First-principles data

| Compound | Case | Functional | Remark | Result |
|---|---|---|---|---|
| acid dissociation [Sc(C2H7O7P2)(H2O)6]²⁺ ⇌ [Sc(C2H6O7P2)(H2O)5]⁺ + H2O + H⁺ in water | ligand, in any protonation state: 1-hydroxyethane-1,1-diphosphonate | LC-ωPBE-D3(BJ)/SMD//B3LYP-D4 with no outer waters and a literature proton hydration energy | the same calculation in ωB97M-V/SMD missed its lab check; the method's mean absolute error on like measurements is 4.1 log units | −log₁₀ Ka (T = 25 °C) -5.4 |
| gallium monophosphide | Ga antisite on the P site (GaP), charge +1, spin 3/2, about Td symmetry, nucleus: P with 4 Ga at 2.36 Å, 6.68 Å from the atom with the most spin, mean of 12 alike | HSE06 | the ground state is unsure; the isotropic part lacks core polarization | A_iso(³¹P) -0.55 MHz; ³¹P anisotropic hyperfine coupling constant b (A∥ = a + 2b) 0.40 MHz |